First-principles data

crystal; space group; case; method; theoretical smallest valence-to-conduction band gap at the same k-point [eV]
monoclinic Sc5YN6; P2/m; -; r²SCAN; 0.331
GeSiO4; Pmn21; -; LDA; 2.952
HfZrO4; P-4m2; -1.6% uniaxial strain along [110]; HSE06@PBE; 6.300
tetragonal Cs3BrI2; I4/mmm; (001) biaxial strain, ε = -0.75%; B3LYP; 5.366